With ωB97X-D3(BJ), we obtain for the gas-phase protolysis Ru(CH2CHCH2)2(cod) + CH3OH → Ru(CH2CHCH2)(CH3O)(cod) + CH3CHCH2 (cod: 1,5-cyclooctadiene) a length of the new ruthenium–oxygen bond in the first reaction product of 2.05 Å, a Mayer bond order between the newly bonded Ru and O atoms in the first product of 0.66, a partial atomic charge (Hirshfeld) on Ru in product 1 of 0.43 e, a H–C internuclear separation for the new bond in the second-listed product of 1.10 Å and a Mayer bond order (MBO) of the newly formed H–C bond in the second product of 0.96.